compound  space group  functional  energy of mixing from IrN2 and IrP2 in the P21/c structure [meV/atom]
Ir₂P₃N  #4  HSE06  158.7
Ir4P3N5  P1  N12  65.24